Computed values

Ba2Mn2Ni2Sb3As [C2] | PBEsol (remark: doubtful: the cell and its end members may not have kept one structure) | excess enthalpy over a mechanical mixture of I-4m2 BaMnNiAs2 and I-4m2 BaMnNiSb2: 4.853 meV atom⁻¹
Ba2Mn2Ni2SbAs3 [C2] | SevenNet-l3i5 (machine-learned potential) (remark: doubtful: the cell and its end members may not have kept one structure) | excess enthalpy over a mechanical mixture of I-4m2 BaMnNiAs2 and I-4m2 BaMnNiSb2: 5.944 meV atom⁻¹